First-principles data

binary-encounter-Bethe (BEB) theory on G0W0 levels//ωB97X-D3(BJ) predicts that gaseous CF3CN (name: trifluoroacetonitrile) (remark: not checked against measurements) has an electron ionization (EI) cross-section peak energy of 109 eV.
detailed balance with unit sticking on RPBE//rev-vdW-DF2 gives NHNH adsorbed on Rh(100) (remark: the same calculation in rev-vdW-DF2 missed its lab check on binding energies) a log10 of the desorption rate constant in s⁻¹ at 200 °C of -3.8, a log10 of the desorption rate constant in s⁻¹ at 300 °C of -0.1 and a log10 of the desorption rate constant in s⁻¹ at 400 °C of 2.5.
PBEsol predicts that Ge segregant at the N-terminated Rh(111)/TiN(111) coincidence interface (Γ = 1/1.00 atoms/nm², 16:13 interface supercell, twisted by 13.9°, TiN lattice strained -0.4% and -0.4%) (remark: the same calculation in r2SCAN missed its lab check; an idealized interface, with no sites tried inside the TiN) has a ΔW_sep per solute atom (Rice-Wang), solute on the Rh fracture surface, negative for embrittlement of -0.90 eV.
HSE06 ΔSCF on r2SCAN+rVV10 geometries predicts that a C atom (in C2H6Ga; bonded to 3 H and Ga; one of 2 alike) of the adsorbed product of the step O-H* + GaMe3 → O-GaMe2* + CH4 on hydroxylated (-111) surface of monoclinic ZrO2 (2.3 terminal OH/nm², 2.3 bridging OH/nm², 2.3 H2O/nm²) (at a coverage of 0.75/nm²) (remark: its lab check passed, but had no case like this; the product may have lower forms) has a C 1s BE (vs. E_vac of the adsorbate-free surface, one-point calibration to experiment) of 288.29 eV.